Computed values

We ran r²SCAN on ruthenium monoboride (P-6m2) and found that its mass density is 9.24 g/cm^3, its decomposition energy ΔEd (compound minus competing phases) is -58 meV per atom, its cohesive energy Ec is 6.60 eV atom⁻¹ and its Fermi-level density of states is 0.25 per eV per atom.
When Li3Cu2SbO6 (C2/c) is calculated with harmonic phonons (r2SCAN, with PBEsol's Born charges), the lowest zone-center optical phonon frequency from r2SCAN (imaginary modes shown as negative) is 61 1/cm, the highest optical phonon frequency at the Gamma point calculated with r2SCAN without LO/TO splitting is 678 1/cm, the lowest r2SCAN phonon frequency at zone-boundary points q = G/2 (negative if imaginary) is 40 1/cm, the most negative vibrational frequency with the r2SCAN meta-GGA (0 if all frequencies are real) is 0 1/cm, the ω_max (r2SCAN) is 684 1/cm and the ⟨ωph⟩ (r2SCAN) is 353 1/cm.
We ran r²SCAN on Sr2BeN2 (I4/mmm) (temperature: 300, doping: 20) and found that its Nv*K* for electrons (n = 10²⁰ cm⁻³, T = 300 K) is 0.9, its n-type PF_best/PF_worst at room temperature and the optimal doping for the best axis is 1.9, its complexity factor Nv*K* at a hole doping level of 10²⁰ cm⁻³ and T = 300 K is 2.8 and its p-type power factor anisotropy at room temperature (best-axis peak over worst-axis value at the same doping) is 237.5.
When Sb2SiS4F4 (C2) is calculated with HSE, the computed energy gap is 2.04 eV.
When V2AlCoO8 (Cm) is calculated with HSE, the computed minimum vertical gap between the valence and conduction bands is 3.44 eV.
When antimony trioxide (Pnma) is calculated with DD-r2SCANH with spin-orbit coupling, the difference between the lowest direct and fundamental band gaps (E_dir − Eg) in DD-r2SCANH is 0.08 eV.
We ran r²SCAN on Rb2PbF6 (P63mc) and found that its enthalpy of formation is -2.62 eV atom⁻¹.
When AgCsP2O6 (C2) (gap: G0W0) is calculated with G0W0 from r2SCAN, the computed smallest direct gap from G₀W₀, neglecting the electron–hole interaction is 5.75 eV.
We ran HSE on CuSmBaS3 (Cmcm) and found that its cell volume per atom is 24.0 A^3/atom.
When SnAuP (Cc) is calculated with r²SCAN, the computed minimum vertical gap between the valence and conduction bands is 0.68 eV.
We ran r2SCAN+rVV10 on rock salt barium sulfide (Fm-3m) and found that its pressure coefficient of the mean refractive index is 10.92 10⁻³ per GPa, its stress-optical constant C_max is 13.93 per TPa and its maximum acousto-optic figure of merit M2 for longitudinal waves is 9.00 10⁻¹⁵ s³/kg.
When BaNi2Ge (Cmcm) is calculated with r2SCAN, for the best-conducting or the mean polarisation (remark: above a zero of ε1 at 1.20 eV that is too damped to count), the energy of the lowest-lying plasmon mode for the most conducting or the mean polarization is 10.86 eV.
We ran r2SCAN+rVV10 on SrS4O13 (C2/c) and found that its enthalpy of formation is -1.62 eV atom⁻¹.
We ran r²SCAN on Pb6InNa (Fm-3m) and found that its enthalpy of formation is -0.07 eV atom⁻¹.
We ran GGA-PBEsol on CaYB4C4 (P4/m) and found that its cell volume per atom is 10.2 A^3/atom.
When Ti3Nd2O9 (Pnma) is calculated with r²SCAN (remark: without LO-TO splitting), the highest optical phonon frequency at Γ is 855 1/cm.
We ran r2SCAN+rVV10 on antimony telluroiodide (F-43m) and found that its electron density-of-states effective mass is 1.37 m₀, its m*e along the lightest axis is 0.40 m₀, its m*e along the heaviest axis is 0.40 m₀, its energy of the next band above the CBM at the same k-point, relative to the CBM is 0.67 eV, its valence-band DOS effective mass is 12.24 m₀ and its effective hole mass mh* along the direction of smallest mass is 2.28 m₀.
When RhF3 (R-3c) is calculated with r²SCAN, the enthalpy of formation is -1.81 eV atom⁻¹. Measurements on it find a formation enthalpy of -143.6 kcal/mol (298 K).
When Nb6CsSe8 (P-3) is calculated with r2SCAN+rVV10, the spin polarization of the current (negative for minority spin) is 0.0 %, the vF (rms) is 4.68 10⁵ m/s, the min. plasma freq. over all directions is 0.35 eV, the resistivity–mean free path product is 57.7 10⁻¹⁶ Ω m², the (ρλ)_min (best transport axis) is 19.7 10⁻¹⁶ Ω m² and the maximum plasma frequency over all directions is 3.43 eV.
We ran r²SCAN on Ni2BaGe2 (I4/mmm) and found that its enthalpy of formation is -0.49 eV atom⁻¹.
When MoGeSi (I4mm) is calculated with r2SCAN+rVV10, the net magnetization is 0.00 μB/atom.
When Sr2TlN (Cmcm) is calculated with r2SCAN+rVV10, the enthalpy of formation is -0.66 eV atom⁻¹.
We ran HSE on NbScCa2O6 (R3) and found that its computed minimum vertical gap between the valence and conduction bands is 5.23 eV.
When BaSrNH (P21/m) is calculated with r2SCAN+rVV10, the mass density is 4.74 g/cm^3 and the cohesive energy Ec is 3.59 eV atom⁻¹.